First-principles data

InGaZnO₄ (amorphous, low density, 5.53 g/cm³), Zn atom (neighbours O at 1.93, 1.95, 1.97 and 2.01 Å; nearest metal In at 3.11 Å; 2.96 Å from the defect) at interstitial H (charge 0; as H on metal; nearest metals In at 2.1 Å, In at 2.7 Å, In at 2.8 Å, Zn at 3.0 Å and In at 3.4 Å) by HSE06 on r²SCAN geometries (remark: a learned potential made the glass; the isotropic part lacks core polarization; this form is never the stable one in HSE06) => isotropic value of the ⁶⁷Zn hyperfine A tensor -7.1 MHz, principal value of A(⁶⁷Zn) with the smallest magnitude -6.7 MHz, intermediate-magnitude principal value of the ⁶⁷Zn hyperfine tensor -7.1 MHz, principal value of A(⁶⁷Zn) with the largest magnitude -7.6 MHz
In-Ga-Zn oxide (amorphous, 1:2:1 metal atomic ratio), Zn atom (neighbours O at 1.91, 1.91 and 1.92 Å; nearest metal Zn at 3.08 Å; 2.05 Å from the defect) at an O vacancy (charge +1; the missing O was bonded to 2 In, 1 Ga and 1 Zn; nearest metals Zn at 2.1 Å, In at 2.2 Å, In at 2.3 Å, Ga at 2.5 Å and In at 3.3 Å) by DFT-r2SCAN (remark: not checked against measurements; a learned potential made the glass; the isotropic part lacks core polarization; this form is never the stable one in HSE06) => isotropic value of the ⁶⁷Zn hyperfine A tensor 132 MHz, principal value of A(⁶⁷Zn) with the smallest magnitude 124 MHz, intermediate-magnitude principal value of the ⁶⁷Zn hyperfine tensor 126 MHz, principal value of A(⁶⁷Zn) with the largest magnitude 146 MHz
In-Ga-Zn oxide (amorphous, 2:1:1 metal atomic ratio), Zn atom (neighbours O at 1.87, 1.95, 1.97 and 2.12 Å; nearest metal Zn at 2.87 Å; 4.55 Å from the defect) at interstitial H (charge 0; as H on metal; nearest metals In at 1.9 Å, Ga at 2.5 Å, In at 3.0 Å, Zn at 3.2 Å and In at 3.3 Å) by DFT-r2SCAN (remark: a learned potential made the glass; the structure isn't a minimum in HSE06; the isotropic part lacks core polarization; this form is never the stable one in HSE06) => isotropic value of the ⁶⁷Zn hyperfine A tensor -6.5 MHz, principal value of A(⁶⁷Zn) with the smallest magnitude -3.8 MHz, intermediate-magnitude principal value of the ⁶⁷Zn hyperfine tensor -7.3 MHz, principal value of A(⁶⁷Zn) with the largest magnitude -8.3 MHz
amorphous In-Zn-O with In:Zn = 1:2, Zn atom (neighbours O at 2.02, 2.04, 2.07, 2.11 and 2.13 Å; nearest metal Zn at 2.81 Å; 3.73 Å from the defect) at interstitial H (charge 0; as H on metal; nearest metals Zn at 1.7 Å, In at 2.1 Å, In at 2.5 Å, Zn at 2.9 Å and Zn at 3.0 Å) by LAK on r²SCAN geometries (remark: a learned potential made the glass; the structure isn't a minimum in HSE06; the isotropic part lacks core polarization; this form is never the stable one in HSE06) => isotropic value of the ⁶⁷Zn hyperfine A tensor -10.0 MHz, principal value of A(⁶⁷Zn) with the smallest magnitude -7.9 MHz, intermediate-magnitude principal value of the ⁶⁷Zn hyperfine tensor -10.0 MHz, principal value of A(⁶⁷Zn) with the largest magnitude -12.1 MHz
In-Ga-Zn oxide (amorphous, 1:3:2 metal atomic ratio), Zn atom (neighbours O at 1.89, 1.90, 2.12 and 2.19 Å; nearest metal Ga at 2.87 Å; 3.87 Å from the defect) at an O vacancy (charge +1; the missing O was bonded to 2 Ga and 1 Zn; nearest metals Ga at 1.9 Å, Ga at 1.9 Å, Zn at 2.8 Å, Ga at 3.2 Å and Ga at 3.3 Å) by DFT-r2SCAN (remark: not checked against measurements; a learned potential made the glass; the isotropic part lacks core polarization; this form is never the stable one in HSE06) => isotropic value of the ⁶⁷Zn hyperfine A tensor -5.1 MHz, principal value of A(⁶⁷Zn) with the smallest magnitude -4.9 MHz, intermediate-magnitude principal value of the ⁶⁷Zn hyperfine tensor -5.1 MHz, principal value of A(⁶⁷Zn) with the largest magnitude -5.4 MHz
In-Ga-Zn oxide (amorphous, 1:1:2 metal atomic ratio), Zn atom (neighbours O at 1.91, 1.93, 2.02 and 2.32 Å; nearest metal Zn at 3.11 Å; 4.58 Å from the defect) at an O vacancy (charge +1; the missing O was bonded to 2 Ga and 1 Zn; nearest metals Ga at 1.6 Å, Ga at 2.0 Å, Zn at 2.3 Å, Zn at 3.5 Å and Ga at 3.6 Å) by HSE06 on r²SCAN geometries (remark: not checked against measurements; a learned potential made the glass; the isotropic part lacks core polarization; this form is never the stable one in HSE06) => isotropic value of the ⁶⁷Zn hyperfine A tensor 7.9 MHz, principal value of A(⁶⁷Zn) with the smallest magnitude 7.2 MHz, intermediate-magnitude principal value of the ⁶⁷Zn hyperfine tensor 7.5 MHz, principal value of A(⁶⁷Zn) with the largest magnitude 9.1 MHz
In-Ga-Zn oxide (amorphous, 1:3:6 metal atomic ratio), Zn atom (neighbours O at 1.90 and 1.92 Å; nearest metal Zn at 2.83 Å; 1.67 Å from the defect) with the most spin in its sphere at an O vacancy (charge +1; the missing O was bonded to 1 Ga and 3 Zn; nearest metals Zn at 1.7 Å, Zn at 1.7 Å, Zn at 2.5 Å, Ga at 2.8 Å and Zn at 3.1 Å) by LAK on r²SCAN geometries (remark: not checked against measurements; a learned potential made the glass; the isotropic part lacks core polarization; this form is never the stable one in HSE06) => isotropic value of the ⁶⁷Zn hyperfine A tensor 451 MHz, principal value of A(⁶⁷Zn) with the smallest magnitude 440 MHz, intermediate-magnitude principal value of the ⁶⁷Zn hyperfine tensor 443 MHz, principal value of A(⁶⁷Zn) with the largest magnitude 471 MHz
amorphous In-Zn oxide (In:Zn = 1:3), Zn atom (neighbours O at 1.90, 1.95, 2.03 and 2.14 Å; H at 2.02 Å; nearest metal Zn at 2.83 Å; 2.02 Å from the defect) at interstitial H (charge 0; as H on metal; nearest metals Zn at 1.7 Å, Zn at 2.0 Å, Zn at 2.0 Å, Zn at 2.7 Å and Zn at 3.1 Å) by DFT-r2SCAN (remark: a learned potential made the glass; the structure isn't a minimum in HSE06; the isotropic part lacks core polarization; this form is never the stable one in HSE06) => isotropic value of the ⁶⁷Zn hyperfine A tensor -21.0 MHz, principal value of A(⁶⁷Zn) with the smallest magnitude -18.4 MHz, intermediate-magnitude principal value of the ⁶⁷Zn hyperfine tensor -19.8 MHz, principal value of A(⁶⁷Zn) with the largest magnitude -24.7 MHz
In-Ga-Zn oxide (amorphous, 1:1:4 metal atomic ratio), Zn atom (neighbours O at 1.91, 1.98, 2.29 and 2.30 Å; H at 1.78 Å; nearest metal Ga at 2.87 Å; 1.78 Å from the defect) at an O vacancy holding one H (charge 0; as H on metal; the missing O was bonded to 1 Ga and 2 Zn; nearest metals Ga at 1.8 Å, Zn at 1.9 Å, Zn at 2.1 Å, Zn at 3.2 Å and Zn at 3.2 Å) by HSE06 on r²SCAN geometries (remark: not checked against measurements; a learned potential made the glass; the isotropic part lacks core polarization; this form is never the stable one in HSE06) => isotropic value of the ⁶⁷Zn hyperfine A tensor 15.2 MHz, principal value of A(⁶⁷Zn) with the smallest magnitude 13.1 MHz, intermediate-magnitude principal value of the ⁶⁷Zn hyperfine tensor 14.1 MHz, principal value of A(⁶⁷Zn) with the largest magnitude 18.4 MHz
In-Ga-Zn oxide (amorphous, 3:1:2 metal atomic ratio), Zn atom (neighbours O at 1.92, 2.00, 2.05 and 2.05 Å; H at 1.90 Å; nearest metal Ga at 3.00 Å; 1.9 Å from the defect) at interstitial H (charge 0; as H on metal; nearest metals Zn at 1.9 Å, In at 2.1 Å, In at 2.4 Å, Zn at 2.8 Å and In at 3.3 Å) by LAK on r²SCAN geometries (remark: a learned potential made the glass; the structure isn't a minimum in HSE06; the isotropic part lacks core polarization; this form is never the stable one in HSE06) => isotropic value of the ⁶⁷Zn hyperfine A tensor -26.9 MHz, principal value of A(⁶⁷Zn) with the smallest magnitude -15.4 MHz, intermediate-magnitude principal value of the ⁶⁷Zn hyperfine tensor -27.6 MHz, principal value of A(⁶⁷Zn) with the largest magnitude -37.7 MHz
amorphous Ga-Zn-O with Ga:Zn = 1:5, Zn atom (neighbours O at 1.88, 1.98 and 2.04 Å; H at 1.60 Å; nearest metal Zn at 2.79 Å; 1.6 Å from the defect) at an O vacancy holding one H (charge 0; as H on metal; the missing O was bonded to 4 Zn; nearest metals Zn at 1.7 Å, Zn at 2.1 Å, Zn at 2.2 Å, Zn at 2.7 Å and Ga at 3.2 Å) by HSE06 on r²SCAN geometries (remark: not checked against measurements; a learned potential made the glass; it may ionize in a larger cell; the isotropic part lacks core polarization; this form is never the stable one in HSE06) => isotropic value of the ⁶⁷Zn hyperfine A tensor 73.5 MHz, principal value of A(⁶⁷Zn) with the smallest magnitude 70.4 MHz, intermediate-magnitude principal value of the ⁶⁷Zn hyperfine tensor 70.5 MHz, principal value of A(⁶⁷Zn) with the largest magnitude 79.5 MHz
In-Ga-Zn oxide (amorphous, 3:2:1 metal atomic ratio), Zn atom (neighbours O at 1.87, 1.91 and 2.06 Å; nearest metal Ga at 2.66 Å; 1.68 Å from the defect) at an O vacancy holding one H (charge 0; as H on metal; the missing O was bonded to 1 Ga and 3 Zn; nearest metals Zn at 1.7 Å, Ga at 1.8 Å, Zn at 2.0 Å, In at 3.2 Å and Ga at 3.5 Å) by DFT-r2SCAN (remark: not checked against measurements; a learned potential made the glass; the isotropic part lacks core polarization; this form is never the stable one in HSE06) => isotropic value of the ⁶⁷Zn hyperfine A tensor 146 MHz, principal value of A(⁶⁷Zn) with the smallest magnitude 132 MHz, intermediate-magnitude principal value of the ⁶⁷Zn hyperfine tensor 139 MHz, principal value of A(⁶⁷Zn) with the largest magnitude 167 MHz
amorphous Ga-Zn oxide (Ga:Zn = 1:2), Zn atom (neighbours O at 1.94, 1.99, 2.02 and 2.07 Å; nearest metal Ga at 3.00 Å; 3.81 Å from the defect) at interstitial H (charge 0; as H on metal; nearest metals Zn at 1.7 Å, Zn at 1.9 Å, Ga at 2.9 Å, Zn at 3.6 Å and Ga at 3.7 Å) by HSE06 on r²SCAN geometries (remark: a learned potential made the glass; the structure isn't a minimum in HSE06; the isotropic part lacks core polarization; this form is never the stable one in HSE06) => isotropic value of the ⁶⁷Zn hyperfine A tensor -5.4 MHz, principal value of A(⁶⁷Zn) with the smallest magnitude -4.5 MHz, intermediate-magnitude principal value of the ⁶⁷Zn hyperfine tensor -5.6 MHz, principal value of A(⁶⁷Zn) with the largest magnitude -6.0 MHz
In-Ga-Zn oxide (amorphous, 4:1:1 metal atomic ratio), Zn atom (neighbours O at 1.90, 1.96, 2.03 and 2.16 Å; nearest metal Zn at 3.04 Å; 4.82 Å from the defect) at an O vacancy (charge +1; the missing O was bonded to 2 In and 1 Ga; nearest metals In at 1.5 Å, Ga at 2.6 Å, In at 2.7 Å, Zn at 3.2 Å and In at 4.7 Å) by HSE06 on r²SCAN geometries (remark: not checked against measurements; a learned potential made the glass; the isotropic part lacks core polarization; this form is never the stable one in HSE06) => isotropic value of the ⁶⁷Zn hyperfine A tensor 11.7 MHz, principal value of A(⁶⁷Zn) with the smallest magnitude 11.3 MHz, intermediate-magnitude principal value of the ⁶⁷Zn hyperfine tensor 11.3 MHz, principal value of A(⁶⁷Zn) with the largest magnitude 12.4 MHz
amorphous Ga-Zn-O with Ga:Zn = 1:1, Zn atom (neighbours O at 1.88, 2.03, 2.03 and 2.06 Å; H at 2.00 Å; nearest metal Ga at 2.78 Å; 2.0 Å from the defect) at interstitial H (charge 0; as H on metal; nearest metals Zn at 1.7 Å, Zn at 2.0 Å, Ga at 3.0 Å, Ga at 3.1 Å and Ga at 3.1 Å) by DFT-r2SCAN (remark: a learned potential made the glass; the isotropic part lacks core polarization; this form is never the stable one in HSE06) => isotropic value of the ⁶⁷Zn hyperfine A tensor -35.0 MHz, principal value of A(⁶⁷Zn) with the smallest magnitude -25.6 MHz, intermediate-magnitude principal value of the ⁶⁷Zn hyperfine tensor -33.8 MHz, principal value of A(⁶⁷Zn) with the largest magnitude -45.5 MHz
amorphous In-Ga-Zn oxide (In:Ga:Zn = 5:1:6), Zn atom (neighbours O at 1.94, 1.94, 2.02 and 2.04 Å; nearest metal Zn at 3.04 Å; 4.36 Å from the defect) at interstitial H (charge 0; as H on metal; nearest metals Zn at 1.7 Å, In at 2.5 Å, Zn at 3.1 Å, In at 3.1 Å and In at 3.3 Å) by LAK on r²SCAN geometries (remark: a learned potential made the glass; the structure isn't a minimum in HSE06; the isotropic part lacks core polarization; this form is never the stable one in HSE06) => isotropic value of the ⁶⁷Zn hyperfine A tensor -3.8 MHz, principal value of A(⁶⁷Zn) with the smallest magnitude -1.8 MHz, intermediate-magnitude principal value of the ⁶⁷Zn hyperfine tensor -4.1 MHz, principal value of A(⁶⁷Zn) with the largest magnitude -5.5 MHz